{"formula": "CdHg2ZnTe4", "sg": "Pmm2", "case": "+2.4% uniaxial strain along [001]", "xc": "r2SCAN meta-GGA", "longest Hg–neighbour distance in the first coordination sphere [Å]": 2.846, "average lateral strain [%]": -0.944}